{"formula": "ordered HgTe0.25S0.75", "sg": "P-43m, No. 215", "xc": "DFT-LDA", "remark": "doubtful: it includes the strain energy of another functional's geometry", "mixing energy relative to HgTe and HgS in the F-43m structure [meV/atom]": 23.76}
{"formula": "ordered HgTe0.75S0.25", "sg": "P-43m, No. 215", "xc": "WC", "mixing energy relative to HgTe and HgS in the F-43m structure [meV/atom]": 25.60}